DFT results

[PBEsol] tetragonal CaGaN (P4/nmm): enthalpy of formation = -0.82 eV atom⁻¹
[LDA] In5Ni (P4/mmm) (remark: doubtful: it includes the strain energy of another functional's geometry): enthalpy of formation = 0.01 eV atom⁻¹
[HSE06] trigonal Zn4SSeTe2 (P3m1): enthalpy of formation = -0.71 eV atom⁻¹
[r2SCAN] trigonal Sr2CaO3 (P-3m1): enthalpy of formation = -3.07 eV atom⁻¹
[HSE06] tetragonal AlLaZnIn2 (I4mm): enthalpy of formation = -0.45 eV atom⁻¹
[PBEsol+D3(BJ)] Ba2MgS2Cl2 (I4/mmm): enthalpy of formation = -2.24 eV atom⁻¹
[r2SCAN] VMoF6 (R-3): enthalpy of formation = -2.95 eV atom⁻¹
[r2SCAN] tetragonal Zn2BC2 (I4/mmm): enthalpy of formation = 0.62 eV atom⁻¹
[r2SCAN] Ca2AuGa3 (Cm): enthalpy of formation = -0.68 eV atom⁻¹
[LDA] monoclinic KSnFI2 (P21/m): enthalpy of formation = -1.72 eV atom⁻¹
[r2SCAN] cubic MgHf3N4 (Pm-3m): enthalpy of formation = -1.83 eV atom⁻¹
[PBEsol] NbWIr2 (Pmmm): enthalpy of formation = -0.41 eV atom⁻¹
[LDA] monoclinic CaZn3W4O16 (P2) (remark: doubtful: it includes the strain energy of another functional's geometry): enthalpy of formation = -2.43 eV atom⁻¹
[PBEsol+D3(BJ)] hexagonal BaMgOS (P63mc): enthalpy of formation = -2.40 eV atom⁻¹
[TM] orthorhombic nickel monoboride (Pnma): enthalpy of formation = -0.31 eV atom⁻¹ [observed: NiB (orthorhombic, Cmcm): formation enthalpy -46.4 kJ/mol (298 K)]
[HSE06] hexagonal CaAu5 (P6/mmm) (remark: doubtful: it includes the strain energy of another functional's geometry): enthalpy of formation = -0.40 eV atom⁻¹